Computed values

At the TASK level, a regular C-C bond with added 2 H near the interface of SiO2 on the polar faces of 4H-SiC (model 4) (interface 1 (SiO$_{2}$ on the silicon face, (0001), of 4H-SiC), 1.1 Å into the 4H-SiC) (remark: one site in one model; shallow levels aren't counted; the defect moves or rebonds away from this site) shows an equilibrium defect charge for any Fermi-level position in the band gap of 4H-SiC of 0.00 e.